First-principles data

the reaction Al(CH3)3* → Al(CH3)2* + CH3* on Al-terminated RuAl(100) precovered with 1.9 PF3 per nm², 1.07 nm² cell by harmonic transition-state theory on RPBE//rev-vdW-DF2 (remark: an adsorbed state may be short-lived) -> log10 k_fwd (s⁻¹) at 200 °C 6.3, log10 k_fwd (s⁻¹) at 300 °C 7.5, log10 k_fwd (s⁻¹) at 400 °C 8.4
aqueous reaction [Hf(C2H3O2)(OH)(H2O)4]2+ + H2O ⇄ [Hf(C2H3O2)(OH)2(H2O)4]+ + H+, ligand, in any protonation state: acetate by r2SCAN-D4/SMD//B3LYP-D4 with no outer waters and a literature proton hydration energy (remark: the same calculation in ωB97M-V/SMD missed its lab check; the method's mean absolute error on like measurements is 4.0 log units) -> negative base-10 logarithm of the acid dissociation constant at 25 °C 1.2
slab of Si(111) whose top-layer atoms are each capped with one Cl, etch step (*Si)3SiCl + NH3(g) → (*Si)3Si(NH2) + HCl(g) (NH3 replacing Cl), A_cell = 1.15 nm² by transition-state theory on HSE06-D3(BJ)//r2SCAN+rVV10 with a ωB97M-V cluster correction (remark: r2SCAN+rVV10 missed its lab check on barriers) -> log10 of the rate of passage through the TS in s⁻¹ per free site from the gas-phase reactant at 1 Torr and 25 °C -14.7, log10 of the rate of passage through the TS in s⁻¹ per free site from the gas-phase reactant at 1 Torr and 250 °C -7.8, log10 of the rate of passage through the TS in s⁻¹ per free site from the gas-phase reactant at 1 Torr and 600 °C -4.1, base-10 logarithm of the first-order rate constant in s⁻¹ for reaction of the adsorbed reactant at 25 °C -8.1
NbB2 (P6/mmm), F trapped at a vacancy of Nb by r2SCAN (remark: not checked against measurements; the real crystal is probably full of vacancies, unlike this ideal one) -> log₁₀ cv for 50% F trapping at 100 °C (cv in vacancies per host atom) -46.4, log₁₀ cv for 50% F trapping at 400 °C (cv in vacancies per host atom) -26.2, log₁₀ cv for 50% F trapping at 800 °C (cv in vacancies per host atom) -16.8
reaction Ru(CH2CHCHCH2)(PhEt)* → Ru(PhEt)* + CH2CHCHCH2* on Ru(0001) precovered with 0.6 PhEt per nm², 1.59 nm² cell, PhEt: ethylbenzene by rev-vdW-DF2 (remark: this method missed its lab check on clean surfaces' barriers; a bond is so stretched that an adsorbate may be little more than its pieces; the barrier may be far too high, as the path may not begin at the reactant's lowest pose; DFT didn't follow the whole path) -> activation energy (Ea) relative to the adsorbed reactant state 0.82 eV
amorphous Ga-Zn oxide (Ga:Zn = 1:1), O atom (bonded to 1 Ga and 2 Zn at 1.82 to 1.92 Å), defect-free, quenched sample 4 by r2SCAN with semicore states (remark: such values missed their lab check; a learned potential made the glass) -> electric quadrupole coupling constant C_Q of the O-17 nucleus 5.01 MHz
wurtzite AlN (P63mc), C on N's site next to Si on Al's site, charge +1, Cs symmetry, atom: the defect's Si, with 3 N and 1 C as neighbours by r2SCAN -> highest local vibrational mode (LVM) frequency with only this atom allowed to move 569 1/cm, middle principal Einstein frequency of the atom with the rest of the lattice held fixed 537 1/cm, ν̃_E (softest axis, all other atoms fixed) 507 1/cm
HfO2 in the orthorhombic Pbcn structure with 6.25% Ti substitution on the cation sublattice, film constrained in plane to the (001) net of the polar phase, biaxially strained by +2%, own lowest-energy orientation, alloy modeled by one Hf30Ti2O64 SQS by r2SCAN (remark: not checked against measurements) -> shortest cell edge in the pseudocubic setting 5.111 Å, intermediate pseudocubic lattice constant 5.347 Å, longest edge of the pseudocubic cell 5.523 Å
the gas-phase dissociative electron attachment e⁻ + GaMe(Me-amd) → Ga(Me-amd)⁻ (rearranged) + CH3, Me-amd: N,N'-dimethylacetamidinato by CCSD(T)//ωB97X-D3(BJ) (remark: not checked against measurements) -> minimum energy thermochemically required for the reaction at 0 K 1.50 eV
reaction AlH3(N(CH3)3)* → AlH3* + N(CH3)3* on Ir(111) precovered with 3.1 acac per nm², 1.61 nm² cell, acac: acetylacetonate by harmonic transition-state theory on RPBE//rev-vdW-DF2 (remark: a bond is so stretched that an adsorbate may be little more than its pieces; the layer rearranges into a higher form than its reference, and a lower one may exist; an adsorbed state may be short-lived; it may split as it lands; the layer has a lower arrangement that the search missed; the barrier may be far too high, as the path may not begin at the reactant's lowest pose; the search may have missed a lower arrangement of the layer; only an estimate, as no saddle converged; may be too fast, as any rise to the separated fragments isn't counted) -> log10 k_fwd (s⁻¹) at 200 °C 9.9, log10 k_fwd (s⁻¹) at 300 °C 10.7, log10 k_fwd (s⁻¹) at 400 °C 11.3
monoclinic zirconia, Ti_Zr–Ge_Zr, charge 0, atom: O with 1 Ge at 1.89 Å and 2 Zr at 2.20 to 2.23 Å, 1.9 Å from the defect by r2SCAN -> ground-state Bader charge of O -1.30 e, defect-induced change in the Bader charge on oxygen 0.06 e
non-crystalline In–Ga–Zn oxide with [In]:[Ga]:[Zn] = 3:1:1, O atom (bonded to 3 In and 1 Zn; 3.35 Å from the defect) at an O vacancy (charge 0; the missing O was bonded to 4 In; nearest metals In at 1.8 Å, In at 1.9 Å, In at 2.3 Å, In at 2.8 Å and Zn at 3.8 Å) by r2SCAN (remark: not checked against measurements; a learned potential made the glass; the structure isn't a minimum in HSE06; includes a lasting rearrangement of the glass; with the core hole its sign may differ) -> O 1s XPS binding energy shift (initial-state approximation) referenced to the mean of all O sites in the defect-free film 0.71 eV, change in the atom's initial-state O 1s binding energy on introducing the defect 0.14 eV